First-principles data

## gas-phase NH3⁺ formation via e⁻ + NbF5(NH3) → NbF5 + NH3⁺ + 2e⁻
PBE0-D3(BJ)//ωB97X-D3(BJ) results
remark: not checked against measurements
0 K thermochemical threshold energy: 11.16 eV

## Cu3Al [Pmmn, No. 59], Cl incorporated on the Cu sublattice (ClCu), Cu(2b) site, setting with a < b
PBEsol results
remark: not checked against measurements
formation energy relative to the most stable Cl site in the extreme Cu-rich limit, where a native defect has zero formation energy: 0.36 eV
formation energy relative to the most stable Cl site in the extreme Al-rich limit, where a native defect has zero formation energy: 0.00 eV
ΔE_f relative to the most stable Cl site (midpoint chemical potentials): 0.00 eV

## RhSi [P213, No. 198], single Si self-diffusion hop by the vacancy mechanism, jump vector (0.18, 0.32, 0.5) in fractional coordinates, jump length 2.9 Å
PBEsol + a wind-force scattering model results
remark: the same calculation in r2SCAN missed its lab check; the scattering model may not suit this case; may be far off, as the crystal has few carriers; its sign is often wrong in transition metals
wind effective charge–resistivity product K for current along the hop direction (negative if the atom is pushed with the electrons): 61 μΩ-cm

## hydroxyl-terminated monoclinic-phase HfO2(001) carrying 7.6 bridging OH groups per nm², after 0.9 OH groups per nm² were each replaced by one Cl, reaction OH(surface) + HCl(g) → Cl(surface) + H2O(g), surface area of 1.05 nm² per cell
rev-vdW-DF2//r²SCAN+rVV10 results
remark: not checked against measurements
average ΔE of reaction over the coverage range from zero to the present coverage: 0.08 eV

## diffusion of the Al self-interstitial along the Σ5 (210)[001] symmetric tilt grain boundary in L12 Al3Sc
r2SCAN results
remark: not checked against measurements
migration activation energy E_a,m parallel to [001]: 0.21 eV
migration activation energy E_a,m parallel to [1-20]: 1.69 eV
excess migration barrier over bulk for the easiest direction: 0.14 eV
migration barrier in the easiest direction minus the bulk's, plus the segregation energy: -2.44 eV

## the aqueous cleavage of the Sn-O bond of Sn(OH)3-OSn(OH)3 (a cluster model of SnO2) by acid hydrolysis with H3O⁺, 1 further explicit water, etchant at 1 mol/L, hydrolysis
r²SCAN-D4/SMD//B3LYP-D4 results
remark: this method missed its lab check; the change with temperature is unreliable; the metal has fewer neighbors than in many solids, so may react far more easily than its film; the metal may hold too few waters; with so few waters the separated reactants lie too high, so the etchant seems too reactive; ωB97M-V's barriers on metals are below measured ones; forms with a further bridge, which can be much lower, were left out
log10 k (Eyring, per bond, k in s⁻¹, 80 °C, 1 M etchant): 7.0
log10 k (Eyring, per bond, k in s⁻¹, 160 °C, 1 M etchant): 8.1

## polar orthorhombic (Pca21) ZrO2 with Ba on 3.12% of the cation sites and compensating vacancies on 1.56% of the O sites, stress-free, one quasi-random Zr31BaO63 cell, single domain, axis 1 the long one and 3 along the polarization as counted from fluorite
LDA results
remark: not checked against measurements
stress-form piezoelectric constant (e33): -1.80 C/m2
stress-form piezoelectric constant (e31): -1.17 C/m2
stress-form piezoelectric constant (e32): -1.91 C/m2
stress-form piezoelectric constant (e15): -0.17 C/m2
stress-form piezoelectric constant (e24): 0.69 C/m2

## amorphous Ga2O3, one He atom, at one cell's bottleneck, in a ring of 4 Ga and 4 O atoms, centred 1.59 Å from the nearest atom of the undisturbed glass, closest contact He to O 2.06 Å
transition-state theory on r²SCAN+rVV10 results
remark: not checked against measurements; a learned potential made the glass; uncertain by an order of magnitude or more; a real film may be far more permeable
log10(P in mol/m/s/Pa) for the given cell, dilute-gas regime, 25 °C: -37.7
log10(P in mol/m/s/Pa) for the given cell, dilute-gas regime, 200 °C: -28.7
log10(P in mol/m/s/Pa) for the given cell, dilute-gas regime, 400 °C: -24.2

## amorphous InGaZnO4 (cooled at 270 K/ps), O atom (bonded to 2 In, 1 Ga and 1 Zn at 1.83 to 2.21 Å), defect-free, quenched sample 1
r2SCAN results
remark: such values missed their lab check; a learned potential made the glass
¹⁷O quadrupole coupling constant (C_Q): -2.66 MHz
EFG tensor asymmetry: 0.31

## non-crystalline Si3N4 with 4.3 surface NH2 and 4.3 surface NH per square nanometer, reaction N-H* + SiH3Cl → N-SiH3* + HCl, A = 1.16 nm² per cell
rev-vdW-DF2//r²SCAN+rVV10 results
remark: not checked against measurements; its edge-sharing tetrahedra may be unusually reactive; one patch of a glass that a learned potential made; the slab has a lower form
overall energy change of reaction from isolated reactants to isolated products: 0.18 eV

## Al [Fm-3m, No. 225], substitutional Ir solute on the Al site at a coherent (111) twin boundary, ΔE = E(site) − E(bulk site)
r²SCAN (VASP) results
remark: not checked against measurements
site energy at 0.0 Å from the fault center (hexagonal stacking): 0.002 eV
site energy at 2.3 Å from the fault center (cubic stacking): 0.185 eV
site energy at 4.6 Å from the fault center (cubic stacking): -0.026 eV
site energy at 6.9 Å from the fault center (cubic stacking): 0.016 eV

## antipolar o-Hf0.5Zr0.5O2 (Pbca) with Si substituted at 6.25% of the cation sites, epitaxially strained to the (001) plane of the polar phase at 0% biaxial strain, in its own lowest-energy orientation, single Hf15Zr15Si2O64 SQS
PBEsol results
remark: not checked against measurements
calculated E_gap (counting any defect levels): 3.6 eV

## a-Ta2O5, one H2 molecule
PBE0-D3(BJ) on r²SCAN+rVV10 geometries results
remark: not checked against measurements; a learned potential made the glass; in some cells a lower path may be missing, or the top is approximate, as no saddle converged
overall permeation barrier along the optimal minimum-energy path (MEP) through the glass, referenced to the isolated gas species (5-cell median): 0.95 eV
migration barrier from the lowest-energy site to the highest saddle point on the most favorable path through the glass, median across 5 simulation cells: 1.04 eV

## a-SiO2 with 4.1 surface OH sites per nm², band of the O-H stretch of weakly hydrogen-bonded OH bonded to Si (one mode per cell) at the reacting site before the step O-H* + HfCl4 → O-HfCl3* + HCl, in-plane cell area of 1.5 nm²
PBEsol results
remark: such values missed their lab check in r2SCAN+rVV10; one small patch, and a learned potential made the glass
ω_harm: 3588 cm^-1

## GaN, complex of a Ga-site vacancy and F incorporated on the N sublattice (VGa–FN), spin magnetic moments of 1 and 2 μB in charge states +2 and +1, respectively
r2SCAN results
remark: the spin is unsure; may be a broken-symmetry spin state; one charge would lose its carrier to a band; this method missed its lab check
double donor level (+2/+1) above E_v: -0.11 eV
double donor level (+2/+1) below E_c: 2.48 eV

## P21/c monoclinic phase of Hf0.5Zr0.5O2 with Ce dopants occupying 6.25% of cation sites, epitaxially strained to the (001) plane of the polar phase at +1% biaxial strain, in its own lowest-energy orientation, single Hf15Zr15Ce2O64 SQS
r²SCAN+rVV10 results
remark: not checked against measurements
mean static relative permittivity at constant strain: 20.1
static ε_zz at fixed strain, z along the film normal, the long axis along z and the twofold axis normal to z: 16.7
tr(ε_∞)/3: 4.89
lowest eigenvalue of the clamped static dielectric tensor: 16.5
intermediate principal static dielectric constant at constant strain: 21.5
greatest principal value of the static relative permittivity tensor at zero strain change: 22.4

## CHCHCHC(ads) → CCHCHC(ads) + H(ads) on the Co(0001) surface
RPBE//rev-vdW-DF2 results
remark: not checked against measurements
ΔE_rxn (species adsorbed separately): -0.03 eV

## monoclinic (P21/c) HfO2 with Gd on 3.12% and Sc on 3.12% of cation sites and compensating vacancies on 1.56% of O sites, fully relaxed, single Hf30GdScO63 SQS
LDA results
remark: not checked against measurements
smallest pseudocubic lattice constant: 5.067 Å
intermediate pseudocubic lattice parameter: 5.148 Å
maximum pseudocubic lattice parameter: 5.221 Å

## neutral V atom interacting with a neutral Re atom in vacuum, b = 0 trajectory on the lowest electronic state found, as a function of relative translational energy
scalar-relativistic Hartree-Fock results
remark: not checked against measurements
apsis of the collision at 300 eV: 0.842 Å
apsis of the collision at 1000 eV: 0.630 Å
apsis of the collision at 3000 eV: 0.4524 Å

## Ti(CH3)* dissociation into Ti(CH2)* and H* on the Si-terminated C49-TiSi2(021) surface (a < c < b)
harmonic transition-state theory on optB88-vdW//rev-vdW-DF2 results
remark: the same calculation in rev-vdW-DF2 missed its lab check on barriers; the barrier may be too low, as DFT didn't follow the whole path
lg(k_fwd/s⁻¹) at 200 °C: 3.8
lg(k_fwd/s⁻¹) at 300 °C: 5.3
lg(k_fwd/s⁻¹) at 400 °C: 6.4
lg(k_rev/s⁻¹) at 300 °C, site-normalised, unit coverages: 6.1

## scission of surface-bound Co(CH2CHCH)(CO)3 into surface-bound Co(CO)3 and CH2CHCH on the Co/Si termination of CoSi(100)
harmonic transition-state theory on rev-vdW-DF2 results
remark: this method missed its lab check on barriers; no saddle, as the path falls straight to the products
lg(k_rev/s⁻¹) at 300 °C, site-normalised, unit coverages: 4.7

## crystalline silicon (Fd-3m) with 7.7×10²⁰ cm⁻³ of gallium impurities occupying 1.56% of the lattice sites, periodic charge-neutral doping, pristine r2SCAN lattice constants, SOC not included
r2SCAN results
remark: the same calculation in HSE06 missed its lab check
plasma effective mass of holes (undoped host, rigid bands, same carrier density): 0.365 m0
bare plasma frequency ω_p of the pristine host under rigid-band p-type doping to the same carrier density: 1.71 eV

## rutile SnO2 [P42/mnm, No. 136], P incorporated on the Sn sublattice (PSn), defects of charge +1 at 1 × 10²⁰ cm⁻³, no scattering by free electrons or holes
r²SCAN + T-matrix and Boltzmann transport results
remark: this method missed its lab check on dopants that give free carriers; the defect's scattering is probably a little low
mean phonon-defect scattering rate τ⁻¹ at 1.5 THz from the force-constant perturbation V_K alone: 0.52 ns⁻¹
mean phonon-defect scattering rate τ⁻¹ at 2 THz from the force-constant perturbation V_K alone: 1.9 ns⁻¹
mean phonon-defect scattering rate τ⁻¹ at 3 THz from the force-constant perturbation V_K alone: 37 ns⁻¹
mean phonon-defect scattering rate τ⁻¹ at 4 THz from the force-constant perturbation V_K alone: 69 ns⁻¹
mean phonon-defect scattering rate τ⁻¹ at 6 THz from the force-constant perturbation V_K alone: 81 ns⁻¹
mean phonon-defect scattering rate τ⁻¹ at 8 THz from the force-constant perturbation V_K alone: 120 ns⁻¹

## clean RuAl(110) surface, B atom (bonded to 4 H and B) of intact adsorbed B2H6, θ = 1.00 nm⁻²
RPBE ΔSCF on r²SCAN+rVV10 geometries results
remark: not checked against measurements; at best metastable, as a reacted form is lower; a charge-transfer final state, so the main line may lie higher
B 1s core-level shift relative to B bonded to 4 H and one B in gas-phase B2H6 after adding the work function of the adsorbate-free surface: -2.69 eV